DFT results

| formula | symmetry | case | method | remark | result | experiment |
|---|---|---|---|---|---|---|
| Pb₄SnTe₅ | I4/mmm | (100) surface plane, 6.8 Å thin film | HSE | - | calculated E_gap 0.00 eV | Pb0.8Sn0.2Te (alloy, Fm-3m): band gap = 0.21 eV (300 K, p-type, electrolyte contact, near-surface region, capacitance-voltage extrapolation) |
| BMo₄Si | P4/mcc | (101) surface plane, 9.2 Å thin film | GGA-PBEsol | - | specific surface energy 2.87 J m⁻² | - |
| Al₃Ga₃P₅Sb | Cm | neutral missing P atom (v(P)) (site 2 of 5), supercell of 36 atoms | HSE | - | calculated width of the largest electronic gap close to E_F 0.403 eV; calculated electronic gap between occupied and empty levels 0.000 eV | - |
| NbRu₆Ta₂Ti₃ | P3̄m1 | neutral Nb-on-Ru antisite defect (Nb(Ru)) (next to 1 Nb, 3 Ta and 4 Ti), supercell of 36 atoms | r2SCAN+D3(BJ)-ATM+SOC | - | density of states within about 0.4 eV of the Fermi energy 0.730 states/eV per atom | - |
| Br₄Cl₂NiRb₂ | I4/mmm | (101) surface plane, 17.3 Å thin film | r²SCAN | - | E_vac − E_VBM 6.10 eV | - |
| NbTi2Si3C6 | P3m1 | - | HSE12s | - | density of states within about 0.4 eV of the Fermi energy 0.215 states/eV per atom | - |
| ordered Hf₀.₂₅Ti₀.₇₅As₀.₅P₀.₅ | P3m1 | - | PET-MAD-S 1.6 (machine-learned potential) | - | modulus of rigidity (Hill average) 84.07 GPa; aggregate Young's modulus Y (VRH) 206.1 GPa; C11 214.0 GPa; C12 71.71 GPa; C13 88.49 GPa; C33 201.4 GPa | - |
| GaInS₃ | P6₁ | Sn incorporated on the In sublattice (Sn(In)), 1 in every 6 substituted | r²SCAN | - | ΔE_sub 1.48 eV | - |
| Cl₂Cs | I4/mmm | (110) surface plane, 10.0 Å thin film | EV93 | - | E_vac − E_VBM 5.64 eV | - |
| Y8PtGe3Te4 | R-3m | Lu substituting for Y (next to 3 Ge and 3 Te), 1 in 16 | r2SCAN+rVV10+SOC | doubtful: it includes the strain energy of another functional's geometry | ΔE_sub 0.36 eV | - |
| Ta2VRh3Ni6 | C2/m | - | r²SCAN | - | ν_VRH 0.290; longitudinal sound velocity v_l (polycrystalline) 5.886 km s⁻¹; isotropic aggregate V_S 3.198 km s⁻¹; θ_D from elastic constants 457.2 K | - |
| ordered Cd₀.₆₂₅Zn₀.₃₇₅S₀.₈₇₅Te₀.₁₂₅ | Cm | neutral missing Cd atom (v(Cd)) (site 2 of 3), 32-atom simulation cell, with respect to the elemental phases | HSE | doubtful: it includes the strain energy of another functional's geometry | E_f 3.94 eV | - |
| Ag₄LaMg₅ | P4/mmm | (101) surface plane, 9.7 Å thin film | HSE | - | density of states within about 0.2 eV of the Fermi energy 0.442 states/eV per atom | - |
| C40 NbSi2 | P6222 | - | GGA-PBEsol | - | enthalpy of formation -0.66 eV/atom | formation enthalpy = -32.1 kcal/mol, or -0.464 eV/atom (298 K) |
| In₃Rh₂ | P3̄m1 | (0001) surface plane, 10.9 Å thin film | HSE | - | calculated E_gap 0.00 eV | - |
| CHf₂N₂Ti | P3̄m1 | Sn incorporated on the Hf sublattice (Sn(Hf)), 1 in every 8 substituted | MACE-MPA-0 (machine-learned potential) | - | ΔE_sub 5.88 eV | - |
| AsCaIn | P4/nmm | (110) surface plane, 11.7 Å thin film | GGA-PBEsol | - | E_vac − E_F 4.25 eV | - |
| GaPdZr₂ | P4/mmm | (110) surface plane, 10.7 Å thin film | r2SCAN+SOC | - | E_vac − E_F 3.84 eV | - |
| FeTa₅ | P4/mmm | (110) surface plane, 9.0 Å thin film | r2SCAN+rVV10 | - | net magnetization 0.11 μB/atom | - |
| In2GaAlTe4 | C2 | (100) surface, 17.6 Å film | WC | doubtful: it includes the strain energy of another functional's geometry | specific surface energy 0.31 J m⁻² | - |
| CsHO | Pnma | (100) surface plane, 6.6 Å thin film | HSE | - | EA 0.69 eV | - |
| Li2BaSrSb2 | P-3m1 | (11-20) surface, 7.2 Å film | HISS | - | EA 2.52 eV | - |
| Ti5MoCu2 | I4/mmm | - | LDA | - | density of states within about 0.2 eV of the Fermi energy 1.337 states/eV per atom | - |
| Ir₂MgZn₆ | R3̄m | (112̄0) surface plane, 14.6 Å thin film | HSE12s | - | E_vac − E_F 3.82 eV | - |
| TiIrGe | Pnma | neutral Ge vacancy, 24-atom cell | r²SCAN | - | mean radial shift ⟨Δr⟩ of the defect's first neighbours (negative if inward) -0.214 Å; maximum atomic displacement in the host lattice 0.360 Å | - |
| Ag₇Cr | Fm3̄m | neutral missing Ag atom (v(Ag)) (next to 12 Ag), supercell of 32 atoms | HSE | - | density of states within about 0.4 eV of the Fermi energy 0.251 states/eV per atom; spin polarization near the Fermi level -5.40 %; net spin magnetic moment per cell 18.82 μB; highest spin magnetic moment among all atomic sites 4.298 μB | - |
| BaO₃Sn₂ | Pca2₁ | neutral missing Sn atom (v(Sn)) (site 2 of 2), supercell of 24 atoms | WC | - | calculated width of the largest electronic gap close to E_F 1.208 eV; calculated electronic gap between occupied and empty levels 0.000 eV | - |
| KNa2Au3As2 | R-3m | - | PET-OMAD-S+D3(BJ) (machine-learned potential) | - | enthalpy of formation -0.37 eV/atom | - |
| O₈Ru₃Ti | P2/m | neutral missing O atom (v(O)) (site 4 of 4), 48-atom simulation cell, with respect to the elemental phases | HSE | doubtful: it includes the strain energy of another functional's geometry | E_f 4.32 eV | - |
| L12 Pd3Sn | Pm-3m | Lu substituting for Sn, 25% Lu | PBEsol+DMFT | - | long-time d-shell moment in the paramagnet (maximum over sites) 0.000 μB; largest equal-time local magnetic moment of any d shell 0.672 μB | - |
| alpha-La₂O₉W₂ | - | K incorporated on the W sublattice (K(W)) (5-fold site), 1 in every 4 substituted | BLYP | doubtful: it includes the strain energy of another functional's geometry | ΔE_sub 11.56 eV | - |
| Br₂ClCr | C2/m | - | rev-vdW-DF2 | - | average volume per atom 25.2 A^3/atom | - |